{"formula": "the gas-phase dissociation n-C3F7OCF=CF2⁻ → CF3CF2CFOCFCF2⁻ + F", "case": "parent molecule: perfluoro(propyl vinyl ether)", "xc": "ωB97M-V//ωB97X-D3(BJ)", "remark": "not checked against measurements", "fragmentation energy at 0 K [eV]": 3.17}
{"formula": "gas-phase dissociation OCH2CF3⁺ (rearranged) → CF3⁺ + HCHO", "case": "parent molecule: 2,2,2-trifluoroethoxyl radical", "xc": "ωB97M-V//ωB97X-D3(BJ)", "remark": "not checked against measurements", "fragmentation energy at 0 K [eV]": 2.02}
{"formula": "PF3⁻ + Ru(CO)3 fragmentation channel of gas-phase Ru(CO)3(PF3)⁻", "xc": "ωB97M-V//ωB97X-D3(BJ)", "remark": "not checked against measurements", "fragmentation energy at 0 K [eV]": 4.04}
{"formula": "the gas-phase dissociation MoCl4(OMe)⁺ → MoCl3(OMe) + Cl⁺", "xc": "ωB97M-V//ωB97X-D3(BJ)", "remark": "not checked against measurements; far from the other functionals", "fragmentation energy at 0 K [eV]": 6.38}
{"formula": "breakup of the free negative ion MoBr2(CO)2⁻ into MoBr(CO)2 and Br⁻ fragments", "xc": "ωB97M-V//ωB97X-D3(BJ)", "remark": "not checked against measurements; a ground state's spin is unsure", "fragmentation energy at 0 K [eV]": 2.95}
{"formula": "the gas-phase dissociation Nb(vinyl)F4⁺ → NbF4⁺ + C2H3", "xc": "ωB97M-V//ωB97X-D3(BJ)", "remark": "not checked against measurements", "fragmentation energy at 0 K [eV]": 1.18}
{"formula": "the gas-phase dissociation SiF3(OH)⁺ → SiF3 + OH⁺", "xc": "ωB97M-V//ωB97X-D3(BJ)", "remark": "not checked against measurements", "fragmentation energy at 0 K [eV]": 6.19}
{"formula": "gas-phase dissociation Et2S2⁻ → CH3CH2SSCH2CH2 + H⁻", "case": "parent molecule: diethyl disulfide", "xc": "ωB97M-V//ωB97X-D3(BJ)", "remark": "not checked against measurements", "fragmentation energy at 0 K [eV]": 3.65}